crystal  symmetry  theory  result  experimental value
monoclinic LaCo2AlO5  P2_1/c, No. 14  r²SCAN+U  density 5.73 g/cm³; energy above competing phases 83 meV/atom  -
monoclinic Au2RuO5  P2_1/m, No. 11  r²SCAN  density 8.00 g/cm³; energy above competing phases 68 meV/atom; cohesive energy 3.89 eV/atom; states at Fermi level 0.29 per eV per atom  -
rhombohedral ZnSnMo2O6  R3, No. 146  r²SCAN+U  density 6.59 g/cm³; energy above competing phases 67 meV/atom  -
trigonal Cr2SnGe  P-3m1, No. 164  r²SCAN  density 5.89 g/cm³; energy above competing phases 59 meV/atom; cohesive energy 3.48 eV/atom; states at Fermi level 0.14 per eV per atom  -
BaMoAgP3  P-1  r²SCAN  density 5.83 g/cm³; energy above competing phases 99 meV/atom; cohesive energy 4.09 eV/atom; states at Fermi level 0.22 per eV per atom  -
cubic aluminum nitride  Pm-3n, No. 223  r²SCAN  density 2.70 g/cm³; energy above competing phases 134 meV/atom; cohesive energy 5.69 eV/atom  AlN (hexagonal, P63mc): density 3.25 g/cm³ (293 K); AlN (wurtzite, P63mc): cohesive energy 5.835 eV per atom
MgAgAs-type LuPtSb  -  r²SCAN+rVV10  density 12.08 g/cm³; energy above competing phases -206 meV/atom; cohesive energy 5.80 eV/atom  -
Zn3O2S  P21  r²SCAN+rVV10  density 5.03 g/cm³; energy above competing phases 45 meV/atom; cohesive energy 3.69 eV/atom  -
rhombohedral Y2Zn2TaN5  R-3m, No. 166  r²SCAN  density 7.41 g/cm³; energy above competing phases 274 meV/atom; cohesive energy 5.23 eV/atom  -
orthorhombic BaHfTe2  Cmcm, No. 63  r²SCAN  density 6.60 g/cm³; energy above competing phases 39 meV/atom; cohesive energy 4.66 eV/atom; states at Fermi level 0.31 per eV per atom  -
cubic TiV2Al  F-43m, No. 216  r²SCAN  density 4.83 g/cm³; energy above competing phases 35 meV/atom; cohesive energy 4.65 eV/atom; states at Fermi level 0.83 per eV per atom  -
cubic Ti3MoN4  Pm-3m, No. 221  r²SCAN  density 6.37 g/cm³; energy above competing phases 95 meV/atom; cohesive energy 6.35 eV/atom; states at Fermi level 0.56 per eV per atom  -
monoclinic YHfGe2N5  P2_1/c, No. 14  r²SCAN  density 6.29 g/cm³; energy above competing phases 66 meV/atom; cohesive energy 5.63 eV/atom  -
AcNiO3  Pm-3m  r²SCAN  density 9.40 g/cm³; energy above competing phases -132 meV/atom; cohesive energy 5.82 eV/atom; states at Fermi level 0.11 per eV per atom  -
rhombohedral SrYMgZr2N5  R3m, No. 160  r²SCAN  density 5.63 g/cm³; energy above competing phases 47 meV/atom; cohesive energy 5.91 eV/atom  -
CrFe7Be15Si  R3m  r²SCAN  density 4.70 g/cm³; energy above competing phases 36 meV/atom; cohesive energy 4.28 eV/atom; states at Fermi level 0.30 per eV per atom  -